When Cs3H(SH)2 (C2/m) is calculated with evGW0 from r2SCAN, the least direct gap by evGW0 is 5.75 eV.
We ran the Bethe-Salpeter equation (on r2SCAN's bands) on orthorhombic Ag₂O₆Sr₃ (#47) and found that its binding energy of the lowest singlet exciton by the Bethe-Salpeter equation is 1.056 eV and its height of the lowest singlet exciton above the lowest triplet is 341.8 meV.
When orthorhombic AlBBeTi₂ (#38) is calculated with DFT (r2SCAN), the volume is 12 Å³/atom.
When orthorhombic HgK₂O₄Ti (#38) is calculated with r2SCAN+rVV10, the density is 5.14 g/cm³, the energy above competing phases is 120 meV/atom and the cohesive energy is 4.38 eV/atom.